DFT results

compound & symmetry & case & functional & remark & result \\
\hline
HF adsorbed on hydroxylated monoclinic ZrO2(001) with 7.5 × 10¹⁴ bridging OH per cm² & - & non-dissociative adsorption, θ = 0.93 nm⁻² & rev-vdW-DF2//r²SCAN+rVV10 & not checked against measurements; at best metastable, as a reacted form is lower in r2SCAN+rVV10 & adsorption energy, negative when adsorption is favourable -0.49 eV \\
a-SiO2 with an OH site density of 4.1 sites/nm² & - & reaction [C4H9O3P]H* + HfCl4 → [C4H9O3P]HfCl3* + HCl at a full inhibitor layer of butylphosphonic acid (bound by BuPO3H2 + OH* → PC4H10O3* + H2O; 3.4 per nm²), 10 Pa gas pressure, 1.45 nm² cell & transition-state theory on ωB97M-V//r²SCAN+rVV10 & not checked against measurements; a chelated product may be lower; an unconfirmed saddle; one patch of a glass that a learned potential made; the slab has a lower form; with estimated vibrations & log10(k_rev/s⁻¹) at 250 °C 10.5 \\
CH3CH(CH3)NCHCH3_ads → CH3CH(CH3)NCCH3_ads + H_ads on aluminum-terminated theta-phase CuAl2(001) & - & - & r²SCAN+rVV10//rev-vdW-DF2 & not checked against measurements & reaction energy at infinite separation of the adsorbed species 0.97 eV \\
amorphous InGaZnO4 & - & Zn atom (bonded to 4 O; 3.81 Å from the defect) at an O vacancy (charge 0; the missing O was bonded to 3 In; nearest metals In at 1.7 Å, In at 1.8 Å, In at 2.1 Å, Zn at 3.1 Å and In at 3.2 Å) & HSE06 on r²SCAN geometries & such values missed their lab check; a learned potential made the glass & electric quadrupole interaction constant C_Q(⁶⁷Zn) 22.7 MHz \\
AlN(11-20) clean surface & - & reaction Ge (adatom) + Al (top layer) → Ge (top layer) + Al (adatom) (incorporation of an adatom), lateral cell area of 1.07 nm² & r²SCAN+rVV10 & - & Bader charge of the Ge atom (as an adatom) -0.17 e; Bader charge of the Ge atom (in the top layer) 1.01 e \\
isolated neutral S–Pd atom pair & - & most stable electronic state found, E = 0 for the dissociated atoms & scalar-relativistic CCSD(T) & not checked against measurements & energy relative to the separated atoms at R = 1.2 Å 37.52 eV; energy relative to the separated atoms at R = 1.3 Å 22.39 eV; energy relative to the separated atoms at R = 1.4 Å 12.75 eV; energy relative to the separated atoms at R = 1.5 Å 6.544 eV; energy relative to the separated atoms at R = 1.6 Å 2.575 eV; energy relative to the separated atoms at R = 1.8 Å -1.385 eV \\
4H-SiC & P63mc, hexagonal & Rh_i, net spin moment: 0 μB for charge +3, 1 μB for charge +2 & HSE06 & such barriers missed their lab check, and real ones can be far lower & classical barrier to hole trapping by the defect in charge state +2, from configuration-coordinate curves 0.02 eV; Marcus barrier height for hole trapping at the defect with charge +2 0.02 eV \\
amorphous indium gallium zinc oxide with an atomic ratio of In:Ga:Zn = 1:3:2 & - & Ga atom (bonded to 6 O at 1.91 to 2.34 Å), quenched sample no. 1, free of defects & r2SCAN & such values missed their lab check; a learned potential made the glass & ⁷¹Ga quadrupole coupling constant (C_Q) 19.6 MHz; quadrupolar asymmetry parameter ηQ 0.39 \\
Al2O3 (amorphous, 7.2 surface OH per nm²) & - & C atom (in C3H9Si; bonded to 3 H and Si; one of 3 alike) of the adsorbed product of the step O-H* + SiMe3(NMe2) → O-SiMe3* + HNMe2, adsorbate coverage of 0.90 per nm² & HSE06 ΔSCF on r²SCAN+rVV10 geometries & its lab check passed, but had no case like this; one small patch, and a learned potential made the glass; the surface is metastable, as it has a lower form; the product may have lower forms & C 1s binding energy (referenced to the vacuum level of the adsorbate-free surface, calibrated to one measured line) 288.69 eV \\
freestanding Hf0.5Zr0.5O2 membrane with (101) faces and 8 cation layers, derived from the polar oIII polymorph (Pca2_1) & - & polar axis along [001], Hf and Zr ordered in alternate layers, 1×2 supercell, OH⁻ and H⁺ adsorbed on the positive and negative faces respectively, 3 of each per 74 Å² & r²SCAN+rVV10 & not checked against measurements; includes the effect of the field from its faces' net charge & excess stress per surface in the direction of the 5.04 Å cell edge (positive values tensile) 1.08 N/m; excess stress per surface transverse to the 5.04 Å cell edge (positive values tensile) 5.91 N/m; magnitude of the excess stress σxy per face (x along the 5.04 Å cell edge) 1.34 N/m \\
amorphous HfO2 with 6.7 OH per nm² & - & reaction O-H* + HfCp2Me2 → O-Hf(C5H5)2Me* + CH4 (HfCp2Me2 = bis(cyclopentadienyl)dimethylhafnium) at a full inhibitor layer of acetylacetone (enol) (bound by Hacac + OH* → C5H7O2* + H2O; 3.3 per nm²), less one molecule per cell,, 1.19 nm² cell & HSE06-D3(BJ)//r²SCAN+rVV10 & not checked against measurements; one patch of a glass that a learned potential made & reaction energy with the products still adsorbed, referenced to the separated reactants 0.26 eV \\
ionizing electron–Mo(C4H6)(CO)2 collision in the gas phase that yields the Mo(C4H6)(CO) cation, a neutral CO fragment and 2 free electrons & - & ligand: butadiene & ωB97M-V//ωB97X-D3(BJ) & not checked against measurements; far from the other functionals; a ground state's spin is unsure & thermochemical threshold at 0 K 8.27 eV \\
gas-phase dissociation GaMe2(NSi2H6)⁻ → GaMe(NSi2H6)⁻ + CH3 & - & - & ωB97M-V//ωB97X-D3(BJ) & not checked against measurements & D(0 K) 1.74 eV \\
SiN:H (Si-rich, amorphous, H content 13 at.%, model Si52N56H16) & - & reaction Si-H + H2O → Si-OH + H2 of one molecule with one Si-H bond, at one 1.49 Å bond picked as typical, with the attacked Si bonded to 1 H, 1 N and 2 Si, and the leaving H to 1 Si & r²SCAN+rVV10 & this method missed its lab check on reaction energies; the glass is a bond-switching model & overall reaction energy from the separated molecule and glass to the reacted glass and gaseous by-product (negative if exothermic) -1.03 eV \\
the gas-phase reaction GeH3(NEtMe) → GeH2 + HNEtMe & - & - & transition-state theory on CCSD(T)//PBE0-D3(BJ) & not checked against measurements & base-10 logarithm of the high-pressure limiting rate constant (in s⁻¹) at 200 °C -10.6; base-10 logarithm of the high-pressure limiting rate constant (in s⁻¹) at 300 °C -6.4; base-10 logarithm of the high-pressure limiting rate constant (in s⁻¹) at 400 °C -3.4 \\
Si(nPr)(OMe)3 adsorbed on bare Mo(110) & - & non-dissociative adsorption, θ = 0.65 nm⁻² & r²SCAN+rVV10 & at best metastable, as a reacted form is lower in r2SCAN+rVV10 & shortest O_ads–Mo_surf bond distance 2.31 Å; largest C-O bond length change upon adsorption 0.031 Å; largest Si-O bond length change upon adsorption 0.028 Å \\
hexagonal La2O3 & - & Sb_La, ground-state structure at each charge state q & r2SCAN & not checked against measurements & lowest eigenvalue of the elastic dipole tensor in charge state 0 (positive for lattice expansion) -2.0 eV; middle principal value of the elastic dipole tensor Pij at q = 0 (positive = expands the crystal) -2.0 eV; largest principal value of the elastic dipole tensor in charge state 0 (positive for lattice expansion) -0.1 eV \\
adsorbate layer of NO on Al3Ti(110) with Al termination & - & lateral cell area: 1.4 nm² & RPBE//rev-vdW-DF2 & not checked against measurements & average adsorption energy per adsorbate at a coverage of 0.7 nm⁻² (negative if bound) -2.03 eV \\
rhombohedral Ta6Zn7 & R-3m, rhombohedral & r2SCAN-relaxed structure & LAK + Boltzmann transport with a constant mean free path & the same calculation in r2SCAN missed its lab check & 1/(e·abs(mean RH)) at 295 K 0.575 ×10²² cm⁻³; Hall mobility per nanometre of carrier mean free path (T = 295 K) 3.53 cm2/V·s \\
AsH3 on hydroxyl-covered rutile SnO2 (110) with μ1-OH and bridging OH densities of 4.7 and 4.7 nm⁻², respectively & - & non-dissociative adsorption, θ = 0.78 nm⁻² & ωB97M-V//r²SCAN+rVV10 & not checked against measurements; depends on the slab's thickness & adsorption energy, negative when adsorption is favourable -0.28 eV \\
intermediate of the gas-phase ligand exchange MoH2Cp2 + Al(CH3)3 → MoH2(CH3)Cp + Al(CH3)2Cp & - & S = 0, new bonds formed and old bonds not yet broken & PW6B95-D3(BJ)//ωB97X-D3(BJ) & not checked against measurements & ΔH(298 K) relative to separated reactants 158.4 kJ/mol \\
ionizing collision of an electron with a free GaClI molecule producing GaI + Cl⁺ + 2e & - & - & ωB97M-V//ωB97X-D3(BJ) & not checked against measurements & thermochemical threshold at 0 K 15.15 eV \\
dissociation RuO(Me-amd)* → RuO* + Me-amd* on the Ru(10-11) surface & - & Me-amd: N,N'-dimethylacetamidinate & rev-vdW-DF2 & - & stretched Ru-N bond length in the TS geometry (bond breaking) 2.91 Å; rigid-slab imaginary frequency at the first-order saddle point, given as a positive number 100 cm-1; net Bader charge on the adsorbate in the activated complex -0.94 e; zero-point energy correction to the forward activation energy 0.00 eV \\
an isolated pair of neutral V and Fe atoms & - & lowest electronic state found, relative to the separate atoms & scalar-relativistic MP2 & not checked against measurements; less sure, as one determinant describes the pair poorly; far from CCSD(T), as second order isn't enough & energy relative to the separated atoms at R = 1.3 Å 3.384 eV; energy relative to the separated atoms at R = 1.4 Å -5.741 eV; energy relative to the separated atoms at R = 1.5 Å -4.982 eV; energy relative to the separated atoms at R = 1.6 Å -7.406 eV \\
amorphous Si3N4 with surface densities of 4.3 NH2 and 4.3 NH per nm² & - & reaction C2H3O2* + H* → AcOH at a full inhibitor layer of acetic acid (bound by AcOH + NH2* → C2H3O2* + NH3; 4.3 per nm²), slab cell with a surface area of 1.16 nm² & ωB97M-V//r²SCAN+rVV10 & r2SCAN+rVV10 missed its lab check on layers' densities and losses; its edge-sharing tetrahedra may be unusually reactive; one patch of a glass that a learned potential made; the slab has a lower form & energy of reaction to the adsorbed products 2.05 eV; reaction energy with products at infinite separation 4.24 eV; product desorption energy 2.19 eV \\
isolated neutral Hg–Hg atom pair & - & most stable electronic state found, E = 0 for the dissociated atoms & scalar-relativistic PBE0 & not checked against measurements & energy relative to the separated atoms at R = 2.8 Å 0.180 eV; energy relative to the separated atoms at R = 3 Å 0.049 eV \\
TiN(111) with a mixed O/OH termination (O:OH = 2:1) filling all sites of the next N layer & - & C atom (in C4HF5, which has no bond to the surface; bonded to 2 F and C; one of 2 alike) of reacted hexafluorobutadiene (split into C4HF5 (with H from the slab, with no bond to the surface) and HF (with H from the slab, with no bond to the surface)), adsorbate coverage of 1.08 per nm² & RPBE ΔSCF on r²SCAN+rVV10 geometries & not checked against measurements; an idealized termination; other products may be lower; a charge-transfer final state, so the main line may lie higher & work-function-corrected C 1s BE shift (adsorbate-free surface Φ added) relative to C bonded to 2 F and C in gas-phase C4F6 -3.96 eV \\
surface reaction CH3CH2C(O)CHCHCHCH_ads → CH3CHC(O)CHCHCHCH_ads + H_ads on single-crystal Ir(111) & - & - & r²SCAN+rVV10//rev-vdW-DF2 & not checked against measurements & reaction energy at infinite separation of the adsorbed species -0.59 eV \\
an extra Cl atom in amorphous Ti42Si8N50 & - & in one cell, at the most stable site, with nearby atoms Ti 2.45, Ti 2.47, Ti 2.49, N 2.73, N 2.75, N 2.77, Ti 3.01 Å away & r2SCAN & a most stable site has a host atom moved to another place, and a lower one may have been missed; a learned potential made the glass & Bader charge on Cl -0.73 e; est. partial vol. of Cl 3.2 Å³; displacement of the most displaced host atom (N) 2.00 Å \\
a single Ru adatom on Cu(100) with Ti in a quarter of its top layer & - & - & transition-state theory on PBEsol & not checked against measurements; a lower route may have been missed; the adatom is metastable, as it's lower once it enters or rearranges the surface; the added element's arrangement is assumed & single-path hopping rate in the most favorable direction at 25 °C 5.1e-08 s⁻¹; single-path hopping rate in the most favorable direction at 100 °C 0.00060 s⁻¹; single-path hopping rate in the most favorable direction at 250 °C 26 s⁻¹; single-path hopping rate in the most favorable direction at 400 °C 9700 s⁻¹ \\
aqueous C6H11N3O2²⁺ & - & singlet, protonated at amine N, carboxyl O and ring N ×2; ligand, in any protonation state: L-histidinate & ωB97M-V/SMD//B3LYP-D4 with 12 explicit outer waters & - & mean total intrinsic atomic orbital (IAO) charge of the outer-shell waters 0.42 e \\
Σ67 (972)[-111] symmetric tilt grain boundary in bcc W & - & - & RPBE & the same calculation in r2SCAN missed its lab check & γGB 2.345 J/m^2 \\